Simulation summary

hexafluorobutadiene adsorbed on hydroxylated wurtzite ZnO(0001), with 5.6 bridging OH per nm², coverage 0.92 per nm², intact by HSE06-D3//r²SCAN+rVV10 (remark: not checked against measurements; the slab has an unscreened polarization field; a bond of the surface opens) => E_ad (negative values indicate attraction to the surface) -2.51 eV
Ti(CH3) adsorbed on the Al(CH3)-precovered Al-terminated Al3Ti(110) surface (5.7 Al(CH3)/nm²), 1.4 nm² cell by rev-vdW-DF2 (remark: the layer has a lower arrangement that the search missed; the search may have missed a lower arrangement of the layer) => net charge of the adsorbed species by Bader analysis 0.16 e, change in surface work function after adsorption -0.23 eV, wavenumber of the stiffest harmonic adsorbate mode 2984 cm⁻¹